DFT results

formula	symmetry	functional	largest single-site spin moment (m_max) [μ_B]
Ru₂Ba₃KO₉	#194	GGA-PBE	1.095